Simulation summary

- In3GaTe2Se2 in #156, [1-100] axis strained uniaxially by +2%: r²SCAN+D3(BJ) harmonic average of the effective mass of holes over crystal directions 0.164 m₀, strain energy 2.237 meV atom⁻¹, tension-positive uniaxial stress 1.197 GPa
- GaB2N2P in #156, fixed AlB2N2P cell: DFT-LDA harmonic average of the effective mass of holes over crystal directions 0.378 m₀